zirconium silver sulfide Zr₃Ag₃S₈ (#166), Li_Ag center (6-fold site), 1 in 6
functional: TM
remark: doubtful: it includes the strain energy of another functional's geometry
substitutional energy: -2.36 eV

Li₄HF₃ (#221), Cl_F center, 1 in 12
functional: LDA
remark: doubtful: it includes the strain energy of another functional's geometry
substitutional energy: 3.54 eV

Sr-Cu-Al compound SrCuAl₂ (#166), Eu_Sr center, 1 in 8
functional: HSE06
substitutional energy: -0.15 eV

Ca-Ag-Ga compound CaAg₆Ga₄ (#187), Pt_Ag center (10-fold site), 1 in 18
functional: PET-OMAD-S (machine-learned potential)
substitutional energy: -1.12 eV

Cd₂MgSSe₂ (#8), Br_Se center (site 4 of 4), 1 in 12
functional: r2SCAN+D4
remark: doubtful: it includes the strain energy of another functional's geometry
substitutional energy: 1.07 eV

tin germanide SnGe₅ (#20), B_Ge center (site 2 of 4), 1 in 20
functional: PET-OMat-S (machine-learned potential)
substitutional energy: 0.93 eV

Cu-Zn compound Cu₄Zn₃ (#148), Al_Zn center, 1 in 12
functional: HSE06
substitutional energy: -0.39 eV

TaMoRu3Pt3 (P-6m2), Co substituting for Pt, 1 in 9
functional: TM
remark: doubtful: it includes the strain energy of another functional's geometry
substitutional energy: 0.61 eV

Ru-Ir-Cu-Al compound RuIrCu₂Al₈ (#21), Pb_Al center (next to 11 Al, 2 Cu, 1 Ir and 1 Ru), 1 in 24
functional: PBEsol
substitutional energy: 1.31 eV

Ag-Cu compound Ag₂Cu (#129), Pd_Ag center (13-fold site), 1 in 16
functional: HSE06
substitutional energy: -0.60 eV

ordered Zr₀.₂₅Ti₀.₇₅Ge₀.₇₅Si₁.₂₅ (#3), As_Ge center (next to 2 Ge, 3 Si, 3 Ti and 2 Zr), 1 in 9
functional: HSE06
substitutional energy: -0.58 eV

Zr2TiGa2 (C2/m), Mo substituting for Ti, 1 in 7
functional: vdW-DF-cx
remark: doubtful: it includes the strain energy of another functional's geometry
substitutional energy: 0.49 eV